DFT results

crystal; space group; system; functional; remark; result; observed
monoclinic Be₈Ni₈Cr₁₄UO₄₀; P2/m; -; r²SCAN; -; "density 5.20 g/cm³; formation energy with respect to competing phases 61 meV/atom; E_coh per atom 5.58 eV atom⁻¹"; -
orthorhombic Al₆B; Cmcm; -; r²SCAN; -; magnetic moment per atom 0.00 μ_B/atom; -
tetragonal MoNi₂Si₂; I4/mmm; -; r²SCAN; the magnetic order is undecided; magnetic moment per atom 0.17 μ_B/atom; -
WFe2CoP2; Pmn21; -; revTPSS; -; average volume per atom 11.2 Å^3/atom; -
tetragonal CaPd₅C₃; P4/mmm; -; r²SCAN; -; average volume per atom 14.8 Å^3/atom; -
monoclinic MnBe₂Sb; P2₁; -; r2SCAN+rVV10; -; magnetic moment per atom 0.00 μ_B/atom; -
tetragonal Mn₂IrAl; P4/mmm; -; r²SCAN; -; average volume per atom 13.9 Å^3/atom; -
cubic ZnMo₂O₄; Fd3̄m; -; r2SCAN+U; -; magnetic moment per atom 0.00 μ_B/atom; -
CaCu3O4; P2/m; -; r2SCAN+U; -; average volume per atom 11.1 Å^3/atom; -
rhombohedral NiIn₂SnO₆; R3; -; r2SCAN+U; -; magnetic moment per atom 0.00 μ_B/atom; -
rhombohedral CaMgSe₂; R3̄m; -; diffusion Monte Carlo on cohesion (with LDA's fixed nodes); -; atomisation energy per atom calculated with diffusion QMC 4.05 eV atom⁻¹; -
monoclinic MgScTi₃V₃N₈; Cm; -; r²SCAN; -; bulk modulus B 249 GPa; -
γ-manganese selenide; -; -; r²SCAN; -; "modulus of rigidity (G) 14 GPa; modulus of elasticity 40 GPa"; -
triclinic C₂₆H₂₆O₂N₁₀S₁₄; P1̄; -; G₀W₀@r2SCAN, before the exciton; -; one-shot GW bandgap before subtracting the exciton binding energy 2.65 eV; -
SiSO4; P1; -; r2SCAN+rVV10; -; "density 2.02 g/cm³; formation energy with respect to competing phases 49 meV/atom; E_coh per atom 5.24 eV atom⁻¹"; -
monoclinic Zn₂Ru₂O₅; C2/m; -; r²SCAN; -; "max. atomic moment 0.77 μB; μ0M 0.00 T; E(lowest non-FM order) − E(FM) -6 meV per magnetic atom"; -
monoclinic SrCaNd₂Co₄; Pm; -; r²SCAN; -; bulk modulus B 37 GPa; -
rhombohedral CrTi₃Se₆S₂; R3̄m; -; derived from the filling of voids (a learned potential's choice of filling); -; specific capacity Q at full Mg insertion 71 mAh/g; -
tetragonal Hf₃Fe₆H₈(001) surface; I4₁/a; -; r²SCAN; -; surface energy 1.32 J/m²; -
orthorhombic lutetium nickelate; Cmc2₁; -; r²SCAN; -; magnetic moment per atom 0.00 μ_B/atom; -
orthorhombic Ti₂AsF; Cmcm; -; r2SCAN+rVV10; -; formation enthalpy -1.39 eV atom⁻¹; -
Mn6WO12; R-3; -; HSE06; -; calculated smallest direct gap 2.42 eV; -
orthorhombic Mo₃Ge₂; Cmme; -; r²SCAN; -; average volume per atom 15.1 Å^3/atom; -
tetragonal MnPd₄Ag; P4/mmm; double counting: fixed, bands: r2scan, kelvin: 600; r2SCAN+DMFT at 600 K with a fixed double counting; -; "magnetic-ion contribution to the states at the poorer edge of the DMFT gap (0 if there is no gap or a wide band sets it) 0.00 %; mean long-time local moment on manganese in dynamical mean-field theory 4.10 μB"; -
tetragonal BaCo₂NbN₃; I4/mmm; -; r²SCAN; the magnetic order is undecided; "max. atomic moment 1.94 μB; μ0M 0.41 T; Fermi-level spin polarization magnitude 29 %; E(lowest non-FM order) − E(FM) 0.0 meV per magnetic atom"; -
MgS2O6F2; P-3; -; r2SCAN+rVV10; -; magnetic moment per atom 0.00 μ_B/atom; -
tetragonal LaInS₂; I4₁/amd; -; optB86b-vdW; -; magnetic moment per atom 0.00 μ_B/atom; -
orthorhombic In₂WO₆; Pbcn; non-spin-polarized; r²SCAN; -; "density 7.75 g/cm³; E_coh per atom 5.37 eV atom⁻¹"; -
hexagonal CoIr₂; P6₃mc; -; r²SCAN; -; formation enthalpy 0.05 eV atom⁻¹; -
orthorhombic HfAuGa; Pnma; -; r²SCAN; -; average volume per atom 17.6 Å^3/atom; -
monoclinic ZnRu₂O₅; Cc; -; r²SCAN; -; magnetic moment per atom 0.00 μ_B/atom; -
cubic magnesium fluoride; Pn3̄m; -; r²SCAN; -; "density 2.57 g/cm³; formation energy with respect to competing phases 237 meV/atom; E_coh per atom 4.75 eV atom⁻¹"; "MgF2 (P42/mnm): cohesive energy 4.91 eV per atom (heats of formation); MgF2 (sellaite, P42/mnm): density 3.148 g/cm³"